First-principles data

* NaSO4(001) surface (P-1, triclinic), film 5.8 angstroms in thickness: DFT-PBEsol surface energy 0.21 J/m²
* Ta4FeCo(100) surface (I422, tetragonal), film 12.1 angstroms in thickness: vdW-DF2 (remark: doubtful: it includes the strain energy of another functional's geometry) surface energy 2.39 J/m²
* Ta3Al2C (P4132), (001) surface, 8.8 Å film: DFT-PBEsol surface energy 3.09 J/m²
* SrY3In2(110) surface (Pmc21, orthorhombic), film 4.7 angstroms in thickness: DFT (r2SCAN) (remark: doubtful: it includes the strain energy of another functional's geometry) surface energy 1.09 J/m²
* V5Co8(10-11) surface (R-3m, rhombohedral), film 11.8 angstroms in thickness: DFT-PBEsol (remark: doubtful) surface energy 3.10 J/m²
* La2PtAs2(10-10) surface (P63/mmc, hexagonal), film 11.3 angstroms in thickness: DFT-PBEsol surface energy 1.35 J/m²
* La2Cu3Si(10-10) surface (P63/mmc, hexagonal), film 4.8 angstroms in thickness: hybrid DFT (HSE06) (remark: doubtful: it includes the strain energy of another functional's geometry) surface energy 0.98 J/m²
* La5AgZn4(110) surface (P4/mmm, tetragonal), film 5.3 angstroms in thickness: DFT-PBEsol (remark: doubtful: the cells may differ in a second way, such as a distortion that only some of them made, so their differences needn't come from the stated change) surface energy 0.94 J/m²